{"formula": "K2TaNbO6", "sg": "Amm2", "xc": "GGA-PBEsol", "ρ [g/cm3]": 3.789, "average nearest-neighbor distance [angstrom]": 2.011, "cell length a [angstrom]": 5.742, "unit cell dimension b [angstrom]": 7.666, "lattice constant c [angstrom]": 8.921, "average nearest-neighbor distance at the 4-coordinate K site [angstrom]": 2.576}
{"formula": "L12 Ni₃Pd", "xc": "SevenNet-l3i5 (machine-learned potential)", "volume [Å³ per atom]": 12.1}